Calculations on diffusion of the pair of substitutional Ti and a vacancy on Si sites along the (211) twin boundary in C11b WSi2 with RPBE (remark: not checked against measurements) yield a segregation energy from the same defect in bulk WSi2 (negative if bound) of -1.70 eV.